r2SCAN run on A15 Ta3Si finished: electronic DOS in a window of about ±0.2 eV centered on the Fermi energy = 1.031 states/eV per atom
PBEsol run on AuCu3-type Bi3La finished: electronic DOS in a window of about ±0.2 eV centered on the Fermi energy = 0.561 states/eV per atom
LAK run on Ti4ZrN5 (space group No. 166), +0.8% equibiaxial strain in (10-10) finished: electronic DOS in a window of about ±0.2 eV centered on the Fermi energy = 0.427 states/eV per atom, elastic strain energy = 2.466 meV/atom, average in-plane stress (tensile positive) = 4.300 GPa
RPBE run on Au4SnSb (space group R3), at 8 GPa finished: electronic DOS in a window of about ±0.2 eV centered on the Fermi energy = 0.353 states/eV per atom
rev-vdW-DF2 run on α-SnO (space group No. 129), -1.5% equibiaxial strain in (001) finished: electronic DOS in a window of about ±0.2 eV centered on the Fermi energy = 0.046 states/eV per atom
PBE run on NiAuPtFe (space group No. 47), using the FePtPdNi cell parameters finished: electronic DOS in a window of about ±0.2 eV centered on the Fermi energy = 0.985 states/eV per atom, mean Fermi velocity ⟨v_F⟩ = 2.678 10⁵ m/s, spin polarisation of the electronic states near the Fermi level = -68.65 %, largest on-site spin moment = 3.090 μB
PBE run on In2PSb (space group No. 160) (remark: doubtful) finished: electronic DOS in a window of about ±0.2 eV centered on the Fermi energy = 0.058 states/eV per atom
vdW-DF-cx run on AlCu2Ir (space group No. 65) finished: electronic DOS in a window of about ±0.2 eV centered on the Fermi energy = 0.560 states/eV per atom, mean Fermi velocity ⟨v_F⟩ = 4.192 10⁵ m/s